Computed values

LDA predicts that the (100) La<sub>2</sub>AuCu surface (No. 31) (9.3 Å thick) (remark: doubtful: it includes the strain energy of another functional's geometry) has a surface energy of 1.1 J/m².
PET-OMat-S (machine-learned potential) gives the (001) V<sub>11</sub>Co surface (No. 71) (18.4 Å thick) a surface energy of 2.7 J/m².
PBEsol predicts that the (110) Pt<sub>3</sub>Sb<sub>2</sub> surface (No. 72) (11.1 Å thick) has a surface energy of 1.5 J/m².
r2SCAN+D3(BJ)-ATM predicts that the (010) Ba<sub>6</sub>NO<sub>3</sub>F<sub>2</sub> surface (No. 12) (11.7 Å thick) has a surface energy of 0.5 J/m².
PET-OMAD-S (machine-learned potential) gives the (010) Y<sub>2</sub>Au surface (No. 62) (14.7 Å thick) a surface energy of 1.0 J/m².
PET-MAD-S 1.6 (machine-learned potential) gives the (100) surface of LaIr2In2 (I4/mmm) (4.3 Å film) a surface energy of 1.1 J/m².
PBEsol predicts that the (010) AgTeI surface (No. 12) (4.2 Å thick) has a surface energy of 0.3 J/m².
r2SCAN gives the (010) Cu<sub>2</sub>HgSiSeTe<sub>3</sub> surface (No. 8) (12.8 Å thick) (remark: doubtful: the cells may differ in a second way, such as a distortion that only some of them made, so their differences needn't come from the stated change) a surface energy of 0.4 J/m².
r2SCAN gives the (101) CaLa<sub>4</sub>Zn<sub>5</sub> surface (No. 123) (10.8 Å thick) a surface energy of 1.1 J/m².
MACE-MPA-0 (machine-learned potential) gives the (110) MgPd<sub>2</sub>Cu surface (No. 225) (4.3 Å thick) a surface energy of 1.1 J/m².
MACE-MPA-0 (machine-learned potential) predicts that the (010) CaPtAl surface (No. 57) (7.5 Å thick) has a surface energy of 1.2 J/m².
PET-OMAD-S (machine-learned potential) predicts that the (100) surface of CuInS2 (Pnma) (6.4 Å film) has a surface energy of 0.4 J/m².
MACE-MPA-0 (machine-learned potential) predicts that the (10-10) Ti<sub>3</sub>Pd<sub>4</sub>In<sub>2</sub> surface (No. 164) (11.5 Å thick) has a surface energy of 1.4 J/m².
LDA gives the (110) Cs<sub>2</sub>Rh<sub>2</sub>NiS<sub>4</sub> surface (No. 69) (5.1 Å thick) (remark: doubtful: it includes the strain energy of another functional's geometry) a surface energy of 1.0 J/m².
mBEEF predicts that the (110) MnPtCuAl surface (No. 216) (10.6 Å thick) (remark: doubtful: it includes the strain energy of another functional's geometry) has a surface energy of 1.5 J/m².
r2SCAN gives the (110) La<sub>5</sub>Ag<sub>4</sub>Cu surface (No. 123) (10.4 Å thick) a surface energy of 0.8 J/m².